{"formula": "rhombohedral LaAlO3", "sg": "R-3c", "case": "Ca on La's site next to a vacancy of O, in its lowest form at each charge", "xc": "r²SCAN", "remark": "rough, as the host's stress is far from linear; the supercell may bias an open shell's anisotropy; not checked against measurements", "lowest eigenvalue of the elastic dipole tensor in charge state 0 (positive for lattice expansion) [eV]": -5.7, "intermediate eigenvalue of the elastic dipole tensor in charge state 0 (positive for lattice expansion) [eV]": -3.6, "maximum eigenvalue of the elastic dipole tensor Pij for q = 0 (positive = expansive) [eV]": -3.1}